Sc2TiPtN (space group P4/mmm, tetragonal) by BEEF-vdW -> density of states N(E) averaged over approximately E_F ± 0.2 eV 0.885 states/eV per atom
Co5Ni (space group P4/mmm) by AM05 -> calculated electronic band gap 0.00 eV
Ta2WCo (space group Fm-3m) by HSE06 hybrid DFT -> elastic constant C44 110.3 GPa, highest spin moment of any atom 1.806 μ_B, Hill-averaged Poisson ratio 0.290, speed of sound (longitudinal, polycrystalline) 4.836 km s⁻¹, v_t (polycrystal) 2.630 km s⁻¹, Θ_D (elastic) 347.0 K
TaNb2C2 (space group C2/m, monoclinic) by r2SCAN meta-GGA -> average volume per atom 12.9 Å³/atom
C15 ZrCr2 (space group Fd-3m) by DFT (PBEsol) -> density of states N(E) averaged over approximately E_F ± 0.4 eV 0.837 states/eV per atom
Ti2MoAl2 (space group Amm2, orthorhombic) by optB88-vdW -> density of states N(E) averaged over approximately E_F ± 0.2 eV 0.753 states/eV per atom
MgLi2SnSSe3 (space group Cm, monoclinic) by HSE06 hybrid DFT -> electron band mass 0.28 m₀
Ni3In2Ge (space group P6/mmm, hexagonal), in the unit cell of Ni3In2Sn by r2SCAN meta-GGA -> density of states N(E) averaged over approximately E_F ± 0.2 eV 0.466 states/eV per atom, spin polarization near E_F -4.39 %, highest spin moment of any atom 0.231 μ_B
In3GaTeS3 (space group Pm, monoclinic), (001) in-plane biaxial strain of +1.5%, no out-of-plane cell relaxation by PET-MAD-S 1.6 (machine-learned potential) -> strain energy E_s 1.956 meV atom⁻¹, average in-plane normal stress (+ tensile, − compressive) 0.769 GPa
SiGe3O8 (space group P1, triclinic) by HSE06 hybrid DFT -> average volume per atom 17.2 Å³/atom
Nb3In (space group Cmcm) by LAK -> density of states N(E) averaged over approximately E_F ± 0.2 eV 0.615 states/eV per atom
Zr3NbN4 (space group Pmm2, orthorhombic) by SevenNet-0 (machine-learned potential) -> E_form -1.52 eV per atom